At the PBEsol level, the (11-20) surface of In2CTe (R3m) (7.9 Å film) shows a mean distance to the nearest neighbour of 2.319 Å, a distance between the film's outermost nuclei of 6.866 Å and a shortest distance between two atoms of 2.109 Å. According to PBE+D3(BJ), an atomically thin sheet of α-PtO₂ (P-3m1, #164) (layer number N = 1) has a mean distance to the nearest neighbour of 2.044 Å, a height between the outermost atoms of 1.899 Å and a lattice constant a of 3.135 Å.